Calculated properties

formula & system & method & remark & permeation barrier (highest point on the lowest-barrier path through the glass, relative to the free gas) [eV] & energy barrier for diffusion along the easiest path through the glass (highest point minus lowest-energy site) [eV] \\
\hline
a-SiO$_{2}$ after densification & one Xe atom, diffusion bottleneck of a single cell, in an Si9O9 ring, centered 1.83 Å from the closest atom of the guest-free glass, closest contact d(Xe–O) = 2.68 Å & rev-vdW-DF2 on r2SCAN+rVV10 geometries & not checked against measurements; the glass is a bond-switching model & 5.56 & 4.30 \\